Relaxed structures from a DFT study of interstitial Zn at the Ga core of the perfect 60° dislocation in GaAs (F-43m)

They can include metastable forms and reference structures, such as a clean host or a free molecule. Learned potentials proposed many of the starting structures, and made any amorphous part.

The defect in the dipole's cell (As288Ga288Zn, charge -1, net moment 0.9 μB), relaxed in r2SCAN:
577
Lattice="18.9511 -19.7375 -0.8986 22.6495 19.7375 0.508 0 0 16.0337" pbc="T T T"
As 24.803 -0.424 -0.22
Ga 27.036 0.491 -0.23
As 22.999 -3.707 0.009
Ga 18.327 -2.88 -0.002
Ga 25.299 -2.859 0.016
Zn 30.82 -0.703 -0.039
Ga 23.174 -6.169 0.138
As 16.093 -3.757 0.085
As 20.659 -16.856 0.205
Ga 23.035 -16.022 0.204
As 23.195 -13.555 0.233
As 25.607 -10.269 0.228
Ga 20.926 -9.451 0.219
As 20.869 -6.991 0.161
As 27.951 -6.905 0.205
Ga 16.262 -6.198 0.222
As 30.329 -3.334 0.17
Ga 16.14 -16.028 0.259
As 16.282 -13.577 0.322
Ga 25.558 -12.761 0.251
Ga 18.585 -12.738 0.261
As 18.623 -10.284 0.264
Ga 27.954 -9.431 0.27
Ga 30.304 -5.999 0.272
Ga 14.063 -9.488 0.384
As 14.007 -7.065 0.389
Ga 11.643 -3.021 0.416
As 11.137 -0.646 0.388
As 11.78 -10.302 0.51
Ga 33.027 -2.718 0.497
Ga 9.473 -6.374 0.621
As 7.161 -7.053 0.727
As 9.47 -3.991 0.745
As 40.46 -0.435 0.657
As 33.604 -0.279 0.684
Ga 36.014 0.454 0.654
As 36.482 2.878 0.829
Ga 5.175 -2.857 0.877
Ga 1.223 0.445 1.045
Ga 32.109 3.938 1.022
Ga 34.434 7.027 0.958
As 5.717 -0.441 1.071
Ga 8.139 0.331 1.067
As 8.826 2.744 1.137
As 32.122 6.333 1.06
As 29.883 3.076 1.193
Ga 29.812 10.276 1.168
Ga 11.358 3.452 1.272
As 11.316 6.006 1.253
Ga 13.65 6.928 1.334
Ga 27.554 7.08 1.261
As 13.658 9.452 1.278
As 27.518 9.499 1.269
Ga 25.333 13.589 1.343
Ga 25.435 3.743 1.43
As 18.402 6.153 1.415
As 25.306 6.19 1.365
Ga 20.708 6.982 1.412
As 20.669 9.444 1.381
Ga 16.004 10.272 1.352
Ga 22.973 10.282 1.357
As 23.029 12.739 1.382
As 16.072 12.76 1.353
Ga 18.432 13.559 1.397
As 25.509 16.04 1.42
As 14.441 -0.544 1.549
As 16.249 2.836 1.47
As 23.199 2.862 1.519
Ga 18.55 3.687 1.501
As 18.64 16.022 1.457
Ga 21.013 16.868 1.465
Ga 16.668 0.388 1.674
Ga 23.599 0.421 1.746
As 21.345 -0.44 1.755
Ga 30.26 0.762 1.84
As 28.144 -0.327 1.888
As 19.508 -3.718 2.024
Ga 21.781 -2.88 1.985
As 26.577 -3.657 2.06
Ga 14.927 -2.93 2.072
Ga 28.893 -2.715 2.13
Ga 19.547 -16.021 2.217
Ga 22.042 -12.733 2.238
As 22.091 -10.268 2.226
Ga 24.42 -9.452 2.223
As 17.415 -7.017 2.226
As 24.38 -6.978 2.159
Ga 19.692 -6.172 2.157
Ga 26.703 -6.13 2.189
As 17.212 -16.879 2.252
As 19.713 -13.563 2.258
Ga 15.177 -12.735 2.341
As 29.118 -10.31 2.294
Ga 17.479 -9.462 2.273
As 31.478 -6.869 2.316
As 15.195 -10.3 2.372
Ga 12.867 -6.27 2.411
As 12.746 -3.857 2.399
Ga 10.635 -9.53 2.537
Ga 33.863 -6.12 2.45
As 34.049 -3.638 2.53
As 10.611 -7.131 2.597
Ga 36.482 -2.858 2.572
As 37.013 -0.431 2.669
Ga 39.386 0.423 2.669
Ga 32.512 0.705 2.744
Ga 6.075 -6.21 2.756
Ga 8.463 -3.097 2.791
As 6.162 -3.779 2.855
Ga 35.453 3.775 2.855
As 35.536 6.2 2.939
As 2.289 -0.415 3.043
As 33.165 3.057 2.979
As 9.052 -0.73 3.092
Ga 4.663 0.438 3.075
As 5.213 2.866 3.104
Ga 7.659 3.622 3.137
Ga 30.984 7.101 3.089
As 30.962 9.505 3.146
Ga 28.757 3.888 3.195
As 7.763 6.115 3.161
As 28.705 6.301 3.243
Ga 10.141 6.896 3.236
As 12.67 2.706 3.313
Ga 12.487 10.329 3.261
Ga 26.392 10.307 3.289
As 26.426 12.742 3.332
Ga 13.145 0.236 3.432
Ga 14.986 3.639 3.433
As 14.877 6.126 3.361
As 21.877 6.161 3.423
Ga 17.204 6.967 3.405
Ga 24.156 7.01 3.372
As 17.181 9.444 3.366
As 24.11 9.458 3.354
Ga 19.509 10.264 3.385
As 19.576 12.73 3.399
Ga 21.905 13.566 3.396
Ga 24.442 16.891 3.44
As 19.758 2.859 3.532
As 26.575 2.932 3.452
Ga 22.032 3.705 3.509
As 22.109 16.024 3.46
As 17.888 -0.445 3.725
Ga 20.146 0.412 3.722
As 24.752 -0.432 3.817
Ga 26.95 0.52 3.806
As 22.997 -3.71 4.019
Ga 18.327 -2.879 4.007
Ga 25.299 -2.863 4.025
Ga 23.172 -6.171 4.148
As 16.093 -3.756 4.094
As 20.655 -16.858 4.213
Ga 23.033 -16.024 4.212
As 23.193 -13.557 4.241
As 25.606 -10.272 4.237
Ga 20.924 -9.453 4.228
As 20.866 -6.994 4.17
As 27.954 -6.913 4.213
Ga 16.263 -6.196 4.23
As 30.323 -3.416 4.18
Ga 16.127 -16.035 4.269
As 16.277 -13.582 4.33
Ga 25.556 -12.763 4.259
Ga 18.58 -12.741 4.27
As 18.62 -10.286 4.272
Ga 27.951 -9.432 4.28
Ga 30.291 -5.966 4.286
Ga 14.066 -9.484 4.392
As 14.008 -7.062 4.397
Ga 11.643 -3.022 4.424
As 11.138 -0.647 4.396
As 11.783 -10.295 4.518
Ga 32.871 -2.722 4.508
Ga 9.474 -6.375 4.629
As 7.162 -7.056 4.734
As 40.45 -0.435 4.666
As 33.529 -0.313 4.695
Ga 35.932 0.444 4.673
As 9.471 -3.992 4.752
As 36.469 2.867 4.837
Ga 5.176 -2.857 4.885
Ga 32.133 3.961 5.013
Ga 34.441 7.036 4.965
As 5.721 -0.442 5.079
Ga 8.143 0.331 5.074
Ga 1.217 0.444 5.052
As 8.827 2.744 5.145
As 32.129 6.352 5.068
As 29.89 3.13 5.188
Ga 29.813 10.273 5.174
Ga 11.359 3.453 5.279
As 11.316 6.006 5.261
Ga 13.649 6.93 5.341
Ga 27.559 7.072 5.264
As 13.656 9.453 5.287
As 27.521 9.493 5.276
Ga 25.431 3.758 5.443
As 18.402 6.153 5.424
As 25.304 6.199 5.377
Ga 20.708 6.983 5.422
As 20.669 9.444 5.39
Ga 16.002 10.275 5.36
Ga 22.973 10.282 5.366
As 23.03 12.738 5.391
As 16.067 12.763 5.362
Ga 18.428 13.559 5.405
Ga 25.334 13.589 5.353
As 25.511 16.04 5.428
As 16.248 2.837 5.48
As 23.198 2.866 5.532
Ga 18.55 3.687 5.511
As 18.639 16.022 5.47
Ga 21.011 16.867 5.475
As 14.441 -0.544 5.558
Ga 16.667 0.388 5.683
As 21.329 -0.441 5.776
As 28.252 -0.346 5.8
Ga 23.577 0.424 5.774
As 19.507 -3.718 6.033
Ga 21.781 -2.88 5.995
Ga 30.268 0.893 6.008
As 26.592 -3.65 6.065
Ga 14.927 -2.929 6.081
Ga 28.936 -2.755 6.125
Ga 19.543 -16.022 6.225
Ga 22.041 -12.733 6.246
As 22.091 -10.268 6.234
Ga 24.421 -9.45 6.231
As 17.415 -7.016 6.235
As 24.383 -6.975 6.167
Ga 19.691 -6.172 6.166
Ga 26.709 -6.128 6.192
As 17.207 -16.881 6.259
As 19.712 -13.563 6.266
Ga 15.178 -12.734 6.35
As 29.118 -10.312 6.302
Ga 17.48 -9.462 6.282
As 31.473 -6.876 6.315
As 15.196 -10.299 6.381
Ga 12.868 -6.268 6.42
As 12.746 -3.856 6.408
Ga 10.637 -9.527 6.546
Ga 33.853 -6.114 6.459
As 34.021 -3.634 6.508
As 10.612 -7.128 6.606
Ga 36.457 -2.859 6.573
As 36.989 -0.431 6.669
Ga 39.369 0.422 6.675
Ga 32.566 0.712 6.738
Ga 6.076 -6.211 6.763
Ga 8.464 -3.097 6.799
As 6.163 -3.779 6.863
Ga 35.459 3.78 6.862
As 35.538 6.204 6.947
As 2.294 -0.416 7.046
As 33.169 3.07 6.982
As 9.052 -0.73 7.101
Ga 4.666 0.438 7.08
As 5.214 2.865 7.111
Ga 7.659 3.622 7.145
Ga 30.993 7.108 7.099
Ga 28.762 3.904 7.212
As 7.763 6.114 7.169
Ga 10.14 6.896 7.244
As 30.964 9.51 7.157
As 12.668 2.707 7.322
As 28.713 6.312 7.256
Ga 12.485 10.331 7.27
Ga 26.394 10.303 7.296
As 26.427 12.739 7.34
Ga 13.144 0.237 7.441
As 26.591 2.922 7.447
Ga 14.984 3.64 7.441
As 14.875 6.126 7.37
As 21.877 6.163 7.433
Ga 17.203 6.968 7.413
Ga 24.155 7.013 7.385
As 17.179 9.444 7.372
As 24.11 9.46 7.365
Ga 19.508 10.264 7.393
As 19.576 12.728 7.405
Ga 21.904 13.565 7.404
Ga 24.444 16.891 7.448
As 19.758 2.861 7.542
Ga 22.031 3.707 7.519
As 22.111 16.022 7.467
As 17.881 -0.446 7.738
Ga 20.136 0.413 7.737
As 24.816 -0.423 7.801
Ga 27.042 0.509 7.759
As 23.005 -3.705 8.025
Ga 18.326 -2.879 8.016
Ga 25.31 -2.863 8.027
As 16.092 -3.756 8.103
As 20.657 -16.857 8.219
Ga 23.034 -16.023 8.219
As 23.193 -13.557 8.249
As 25.606 -10.273 8.244
Ga 20.926 -9.451 8.236
As 20.87 -6.991 8.177
As 27.954 -6.915 8.219
Ga 16.262 -6.196 8.239
Ga 23.176 -6.167 8.155
As 30.334 -3.429 8.192
Ga 16.129 -16.034 8.277
As 16.278 -13.58 8.339
Ga 25.556 -12.763 8.267
Ga 18.581 -12.74 8.278
As 18.622 -10.285 8.28
Ga 27.951 -9.433 8.286
Ga 30.296 -5.978 8.29
Ga 14.066 -9.485 8.401
As 14.008 -7.063 8.406
Ga 11.643 -3.021 8.433
As 11.137 -0.646 8.406
As 11.783 -10.296 8.527
Ga 32.874 -2.735 8.506
Ga 9.474 -6.374 8.638
As 7.162 -7.054 8.744
As 40.463 -0.438 8.658
As 33.514 -0.313 8.711
Ga 35.929 0.446 8.683
As 9.471 -3.991 8.762
As 36.469 2.869 8.846
Ga 5.177 -2.857 8.893
Ga 32.136 3.955 9.022
Ga 34.441 7.035 8.975
As 5.72 -0.442 9.087
Ga 8.142 0.33 9.083
Ga 1.224 0.444 9.053
As 32.129 6.347 9.079
As 8.826 2.744 9.153
As 29.904 3.094 9.197
Ga 29.813 10.276 9.183
Ga 11.357 3.453 9.289
As 11.315 6.005 9.27
Ga 27.56 7.072 9.277
As 13.655 9.451 9.294
As 27.521 9.493 9.286
Ga 25.445 3.745 9.448
As 18.401 6.154 9.432
As 25.309 6.19 9.383
Ga 13.648 6.93 9.35
Ga 20.706 6.984 9.431
As 20.668 9.445 9.398
Ga 16.001 10.273 9.367
Ga 22.972 10.283 9.376
As 23.03 12.739 9.399
As 16.067 12.759 9.364
Ga 18.427 13.557 9.41
Ga 25.334 13.588 9.36
As 25.512 16.04 9.436
As 16.247 2.838 9.489
As 23.207 2.864 9.536
Ga 18.548 3.689 9.52
As 18.635 16.019 9.465
Ga 21.008 16.866 9.478
As 14.437 -0.544 9.568
Ga 16.663 0.389 9.694
As 21.352 -0.437 9.773
As 28.271 -0.352 9.812
Ga 23.609 0.424 9.759
As 19.51 -3.716 10.04
Ga 21.784 -2.878 10
As 26.596 -3.651 10.071
Ga 14.927 -2.929 10.09
Ga 28.943 -2.762 10.131
Ga 30.285 0.877 10.11
Ga 19.549 -16.019 10.232
As 22.093 -10.266 10.242
Ga 24.422 -9.45 10.238
As 17.417 -7.015 10.243
As 24.385 -6.974 10.175
Ga 19.694 -6.17 10.174
Ga 26.711 -6.129 10.198
As 17.216 -16.878 10.265
As 19.715 -13.561 10.274
Ga 22.043 -12.731 10.254
As 29.118 -10.313 10.309
Ga 17.481 -9.46 10.29
As 31.476 -6.881 10.322
Ga 15.181 -12.732 10.358
As 15.198 -10.297 10.39
Ga 12.867 -6.269 10.428
As 12.746 -3.856 10.417
Ga 33.857 -6.125 10.462
As 34.034 -3.647 10.502
Ga 10.637 -9.528 10.555
As 10.612 -7.129 10.615
Ga 36.471 -2.864 10.576
As 37.039 -0.44 10.647
Ga 39.402 0.423 10.667
Ga 6.075 -6.21 10.773
Ga 8.463 -3.097 10.809
Ga 32.608 0.718 10.775
As 6.162 -3.779 10.873
Ga 35.466 3.784 10.872
As 33.174 3.081 10.998
As 35.54 6.207 10.958
As 9.051 -0.73 11.11
As 2.291 -0.414 11.053
Ga 4.664 0.438 11.088
As 5.213 2.865 11.119
Ga 30.991 7.108 11.107
Ga 7.658 3.622 11.153
Ga 28.776 3.887 11.225
As 7.762 6.114 11.177
As 30.962 9.51 11.165
As 12.667 2.707 11.331
As 28.716 6.3 11.263
Ga 10.14 6.896 11.253
Ga 12.485 10.328 11.278
Ga 26.392 10.306 11.304
As 26.426 12.742 11.348
As 14.875 6.127 11.379
As 21.878 6.161 11.439
Ga 17.203 6.968 11.422
Ga 24.158 7.007 11.39
As 17.179 9.445 11.381
As 24.111 9.456 11.372
Ga 19.508 10.264 11.402
As 19.575 12.729 11.412
Ga 21.904 13.566 11.412
Ga 13.141 0.236 11.451
As 19.761 2.86 11.548
As 26.598 2.916 11.457
Ga 14.983 3.64 11.45
Ga 22.036 3.704 11.524
As 22.11 16.023 11.471
Ga 24.444 16.892 11.454
As 17.89 -0.444 11.741
Ga 20.149 0.413 11.736
As 24.805 -0.429 11.806
Ga 27.027 0.498 11.757
As 23.002 -3.707 12.032
Ga 18.328 -2.878 12.023
Ga 25.305 -2.866 12.029
As 16.094 -3.755 12.111
As 20.659 -16.856 12.228
Ga 23.035 -16.023 12.228
Ga 20.927 -9.45 12.245
As 20.87 -6.991 12.186
As 27.957 -6.913 12.227
Ga 16.263 -6.195 12.247
Ga 23.176 -6.169 12.163
As 30.342 -3.423 12.199
Ga 16.14 -16.03 12.285
As 16.282 -13.578 12.347
As 23.194 -13.556 12.257
Ga 25.557 -12.762 12.275
Ga 18.585 -12.738 12.287
As 18.623 -10.284 12.289
As 25.607 -10.271 12.253
Ga 27.952 -9.432 12.294
Ga 30.298 -5.975 12.293
Ga 14.066 -9.484 12.409
As 14.009 -7.062 12.415
Ga 11.643 -3.022 12.442
As 11.136 -0.647 12.416
As 11.783 -10.294 12.536
Ga 32.904 -2.752 12.5
Ga 9.473 -6.375 12.647
As 33.663 -0.363 12.654
As 40.464 -0.435 12.669
Ga 36.031 0.441 12.665
As 7.161 -7.055 12.752
As 9.47 -3.992 12.77
Ga 5.175 -2.856 12.902
As 36.484 2.872 12.851
Ga 32.128 3.972 13.027
Ga 34.442 7.037 12.985
As 5.718 -0.441 13.096
Ga 8.14 0.331 13.092
Ga 1.225 0.445 13.064
As 32.127 6.359 13.091
As 8.826 2.744 13.162
As 29.896 3.12 13.243
Ga 29.812 10.274 13.193
Ga 11.357 3.453 13.297
As 11.315 6.006 13.278
Ga 27.558 7.071 13.282
As 13.658 9.452 13.302
As 27.519 9.492 13.291
As 18.402 6.153 13.44
As 25.309 6.185 13.39
Ga 13.649 6.929 13.36
Ga 20.708 6.983 13.438
As 20.668 9.445 13.406
Ga 16.003 10.273 13.377
Ga 22.972 10.282 13.382
As 23.029 12.739 13.407
As 16.07 12.759 13.373
Ga 18.43 13.556 13.419
Ga 25.333 13.59 13.368
As 25.509 16.041 13.445
As 16.249 2.837 13.496
As 23.207 2.862 13.543
Ga 18.55 3.687 13.526
Ga 25.447 3.739 13.459
As 18.646 16.019 13.471
Ga 21.017 16.868 13.485
As 14.441 -0.543 13.574
Ga 16.668 0.388 13.699
As 21.349 -0.439 13.78
As 28.261 -0.335 13.815
Ga 23.604 0.422 13.77
Ga 30.362 0.819 13.854
As 19.509 -3.717 14.048
Ga 21.783 -2.879 14.009
As 26.575 -3.653 14.081
Ga 14.927 -2.929 14.098
Ga 28.9 -2.747 14.097
Ga 19.552 -16.019 14.242
Ga 24.423 -9.45 14.247
As 24.384 -6.975 14.184
Ga 19.693 -6.171 14.182
Ga 26.71 -6.13 14.203
As 17.22 -16.877 14.275
As 19.716 -13.561 14.283
Ga 22.045 -12.731 14.263
As 22.093 -10.266 14.251
As 29.119 -10.31 14.318
Ga 17.48 -9.462 14.299
As 17.415 -7.016 14.251
As 31.483 -6.871 14.326
Ga 15.179 -12.736 14.367
As 15.196 -10.301 14.398
Ga 12.867 -6.269 14.437
As 12.747 -3.856 14.425
Ga 33.868 -6.125 14.476
As 34.059 -3.644 14.506
Ga 10.636 -9.528 14.564
As 10.612 -7.129 14.623
Ga 36.494 -2.861 14.584
Ga 32.734 0.705 14.633
As 37.047 -0.437 14.677
Ga 39.409 0.424 14.687
Ga 6.074 -6.21 14.781
Ga 8.462 -3.097 14.817
As 6.161 -3.779 14.881
Ga 35.462 3.772 14.878
As 33.159 3.077 14.998
As 35.537 6.198 14.965
As 9.051 -0.73 15.119
As 2.288 -0.413 15.066
Ga 4.662 0.438 15.099
As 5.213 2.866 15.128
Ga 30.983 7.107 15.122
Ga 7.658 3.622 15.162
As 7.763 6.115 15.186
As 30.962 9.51 15.175
As 12.668 2.707 15.339
Ga 28.76 3.903 15.268
As 28.703 6.313 15.274
Ga 10.141 6.896 15.262
Ga 12.488 10.328 15.288
Ga 26.392 10.305 15.311
As 14.876 6.126 15.387
As 21.878 6.16 15.447
Ga 17.204 6.967 15.431
Ga 24.157 7.007 15.397
As 17.18 9.444 15.39
As 24.111 9.457 15.379
Ga 19.509 10.264 15.41
As 19.576 12.73 15.422
As 26.426 12.741 15.356
Ga 21.904 13.567 15.42
Ga 13.144 0.236 15.458
As 26.591 2.91 15.471
Ga 14.985 3.639 15.458
Ga 22.034 3.703 15.531
As 22.108 16.025 15.483
Ga 24.442 16.893 15.465
As 19.76 2.859 15.555
As 17.888 -0.446 15.75
Ga 20.147 0.411 15.744
